Within DFT (PBEsol), Ir2In3 (space group P-3m1) is found to have an in-plane ρλ product of 8.891 10⁻¹⁶ Ω m², a ρ × λ parallel to the c axis of 16.19 10⁻¹⁶ Ω m², a polycrystalline Poisson's ratio ν (Hill average) of 0.340, a longitudinal wave speed c$_L$ in a polycrystal of 4.205 km s⁻¹, a transverse elastic wave velocity in the polycrystal of 2.072 km s⁻¹ and a θ$_D$ from the mean sound velocity of 258.7 K.
Within DFT (PBEsol), Ru$_3$NbTaTi (space group P4mm) is found to have an in-plane ρλ product of 9.870 10⁻¹⁶ Ω m², a ρ × λ parallel to the c axis of 7.772 10⁻¹⁶ Ω m², a polycrystalline Poisson's ratio ν (Hill average) of 0.332, a longitudinal wave speed c$_L$ in a polycrystal of 5.656 km s⁻¹, a transverse elastic wave velocity in the polycrystal of 2.835 km s⁻¹ and a θ$_D$ from the mean sound velocity of 383.4 K.
Within DFT (PBEsol), ordered Hf$_{0.5}$Ti$_{0.5}$Li (space group P4mm) is found to have an in-plane ρλ product of 17.98 10⁻¹⁶ Ω m² and a ρ × λ parallel to the c axis of 14.93 10⁻¹⁶ Ω m².
AuCaSi (space group P$\bar{6}$m2) was studied in DFT (r2SCAN), where its in-plane ρλ product equals 16.54 10⁻¹⁶ Ω m² and its ρ × λ parallel to the c axis equals 11.05 10⁻¹⁶ Ω m².
GaAu (space group P6$_3$/mmc) (at the lattice parameters of AuSn) was studied in DFT (r2SCAN), where its in-plane ρλ product equals 10.37 10⁻¹⁶ Ω m² and its ρ × λ parallel to the c axis equals 10.85 10⁻¹⁶ Ω m².
Within DFT (PBEsol), Ir$_2$Rh (space group I4/mmm) is found to have an in-plane ρλ product of 3.894 10⁻¹⁶ Ω m² and a ρ × λ parallel to the c axis of 4.689 10⁻¹⁶ Ω m².
body-centered cubic Mo (under biaxial strain of +1.6% in the (111) plane, other dimensions fixed) was studied in DFT (LDA), where its in-plane ρλ product equals 5.910 10⁻¹⁶ Ω m², its ρ × λ parallel to the c axis equals 5.935 10⁻¹⁶ Ω m², its E$_{strain}$ equals 15.04 meV atom⁻¹ and its mean in-plane stress (negative in compression) equals 9.745 GPa.
PdIrNb$_2$ (space group P4/mmm) was studied in N12, where its in-plane ρλ product equals 5.960 10⁻¹⁶ Ω m² and its ρ × λ parallel to the c axis equals 8.880 10⁻¹⁶ Ω m².
Within DFT (r2SCAN), Hf2InS (space group R3m) (on the lattice of Ti2InS) is found to have an in-plane ρλ product of 12.17 10⁻¹⁶ Ω m² and a ρ × λ parallel to the c axis of 45.81 10⁻¹⁶ Ω m².
Within DFT (PBEsol), Zn$_3$Rh$_2$Ni (space group P4/mmm) is found to have an in-plane ρλ product of 8.901 10⁻¹⁶ Ω m², a ρ × λ parallel to the c axis of 13.58 10⁻¹⁶ Ω m², a polycrystalline Poisson's ratio ν (Hill average) of 0.318, a longitudinal wave speed c$_L$ in a polycrystal of 5.399 km s⁻¹, a transverse elastic wave velocity in the polycrystal of 2.788 km s⁻¹ and a θ$_D$ from the mean sound velocity of 399.4 K.
SnRh$_3$Sr$_2$ (space group R$\bar{3}$m) was studied in DFT (PBEsol), where its in-plane ρλ product equals 18.86 10⁻¹⁶ Ω m², its ρ × λ parallel to the c axis equals 12.14 10⁻¹⁶ Ω m², its polycrystalline Poisson's ratio ν (Hill average) equals 0.312, its longitudinal wave speed c$_L$ in a polycrystal equals 4.444 km s⁻¹, its transverse elastic wave velocity in the polycrystal equals 2.325 km s⁻¹ and its θ$_D$ from the mean sound velocity equals 285.2 K.
Zr$_2$CSn (space group R$\bar{3}$m) (at the lattice parameters of Ti$_2$CSn) was studied in DFT (PBEsol), where its in-plane ρλ product equals 12.63 10⁻¹⁶ Ω m² and its ρ × λ parallel to the c axis equals 16.44 10⁻¹⁶ Ω m².